{"formula": "Bi₂AsN", "sg": "P4/mmm", "xc": "optB88-vdW", "formation enthalpy [eV per atom]": 0.6}
{"formula": "Cs₂Rb₂AuIBr₂", "sg": "Cmmm", "xc": "PBEsol", "formation enthalpy [eV per atom]": -1.4}
{"formula": "Ca6InGaO2", "sg": "Fm-3m", "xc": "r2SCAN", "formation enthalpy [eV per atom]": -1.5}
{"formula": "MgCd3SeTe3", "sg": "Pmm2", "xc": "PET-MAD-S 1.6 (machine-learned potential)", "formation enthalpy [eV per atom]": -0.8}
{"formula": "CsRbK₂Se₂", "sg": "P4mm", "xc": "HSE06", "remark": "doubtful: it includes the strain energy of another functional's geometry", "formation enthalpy [eV per atom]": -1.2}
{"formula": "SrLi₂GeS₂Se₂", "sg": "C2", "xc": "r2SCAN", "formation enthalpy [eV per atom]": -1.4}
{"formula": "Cu2Zn4GeSi", "sg": "P-6m2", "xc": "r2SCAN", "formation enthalpy [eV per atom]": 0.2}
{"formula": "MgLaScCd", "sg": "F-43m", "xc": "vdW-DF2", "remark": "doubtful: it includes the strain energy of another functional's geometry", "formation enthalpy [eV per atom]": -0.2}
{"formula": "Hg₂Zn₂Se₃Te", "sg": "P-4m2", "xc": "HSE06", "formation enthalpy [eV per atom]": -0.5}
{"formula": "Ga3Bi3Te4Se2", "sg": "P-1", "xc": "PBEsol", "formation enthalpy [eV per atom]": -0.2}
{"formula": "SiSe₂O₆", "sg": "P2₁/c", "xc": "r2SCAN", "formation enthalpy [eV per atom]": -1.5}
{"formula": "LiCu₂VSe₄", "sg": "P-42m", "xc": "mBEEF", "formation enthalpy [eV per atom]": -0.7}
{"formula": "RuPdNi₂Si₈", "sg": "P4/mmm", "xc": "PBEsol", "formation enthalpy [eV per atom]": -0.4}
{"formula": "PbCdSe2", "sg": "Pmc21", "xc": "PBEsol", "formation enthalpy [eV per atom]": -0.4}
{"formula": "K₂CdSiSe₄", "sg": "I-4", "xc": "PBEsol+D3(BJ)", "remark": "doubtful: it includes the strain energy of another functional's geometry", "formation enthalpy [eV per atom]": -0.8}
{"formula": "V₄CN₃", "sg": "P2/m", "xc": "BEEF-vdW", "formation enthalpy [eV per atom]": -0.8}
{"formula": "K₃MgZnBiO₆", "sg": "C2", "xc": "MS1", "remark": "doubtful: it includes the strain energy of another functional's geometry", "formation enthalpy [eV per atom]": -1.6}
{"formula": "BaCaBiAsO₆", "sg": "R3", "xc": "PBEsol", "formation enthalpy [eV per atom]": -2.0}
{"formula": "RbScGeCl₆", "sg": "P312", "xc": "vdW-DF-cx", "formation enthalpy [eV per atom]": -2.0}
{"formula": "Hg2Sn2As3Sb", "sg": "C2", "xc": "HSE06", "formation enthalpy [eV per atom]": -0.1}
{"formula": "Pb₃Se₄", "sg": "Pbam", "xc": "r2SCAN", "formation enthalpy [eV per atom]": -0.4}
{"formula": "WRuCoIr", "sg": "Pmmm", "xc": "PBEsol", "formation enthalpy [eV per atom]": -0.2}
{"formula": "SnMoGe₂", "sg": "Pmc2₁", "xc": "r2SCAN", "formation enthalpy [eV per atom]": 0.3}
{"formula": "Cd5Se2Te3", "sg": "R3m", "xc": "LAK", "remark": "doubtful: it includes the strain energy of another functional's geometry", "formation enthalpy [eV per atom]": -0.7}
{"formula": "Cd₅S₃Te₂", "sg": "C2", "xc": "PET-OMAD-S (machine-learned potential)", "formation enthalpy [eV per atom]": -0.5}
{"formula": "Ca₃SeTe₂", "sg": "P-3m1", "xc": "PBEsol", "formation enthalpy [eV per atom]": -1.8}
{"formula": "Ga2Al5As5Bi2", "sg": "R3m", "xc": "vdW-DF-cx", "remark": "doubtful: it includes the strain energy of another functional's geometry", "formation enthalpy [eV per atom]": -0.3}
{"formula": "CsInCl3", "sg": "Fm-3m", "xc": "AM05", "formation enthalpy [eV per atom]": -1.6}
{"formula": "RbZnP", "sg": "P6₃/mmc", "xc": "RPA@r2SCAN", "formation enthalpy [eV per atom]": -0.6}
{"formula": "CsRbGa₂S₄", "sg": "C2", "xc": "r2SCAN", "formation enthalpy [eV per atom]": -1.2}
{"formula": "Y₃Au₂Ag", "sg": "P4/mmm", "xc": "PBEsol", "formation enthalpy [eV per atom]": -0.7}
{"formula": "Ba₄Au₂AsP", "sg": "P2/m", "xc": "r2SCAN", "formation enthalpy [eV per atom]": -1.1}